First-principles data

According to r2SCAN+U, In2NiCaO5 (Pmc2_1) (remark: the magnetic order is undecided) has a net moment of 0.00 μB per atom.
At the r²SCAN level, CoFeLu2C2 (P-4m2) shows a net moment of 0.00 μB per atom.
At the r2SCAN+U level, NiW2O6 (Pbcn) shows a net moment of 0.00 μB per atom.
At the r²SCAN level, Al5InMn3 (Cmcm) shows a net moment of 0.00 μB per atom.
At the r²SCAN level, ZnYbCl5 (P-1) shows a net moment of 0.00 μB per atom.
At the r2SCAN+rVV10 level, ZrCO4 (C2) shows a net moment of 0.00 μB per atom.
At the r²SCAN level, Cu2SrF6 (C2/c) shows a net moment of 0.00 μB per atom.
At the r2SCAN+rVV10 level, Y2SrTe4 (Pnma) shows a net moment of 0.00 μB per atom.